r2SCAN+SOC gives Ba3MgZn2Cu6 (C2/m, monoclinic) (remark: doubtful: it includes the strain energy of another functional's geometry) an energy of formation of -0.09 eV per atom.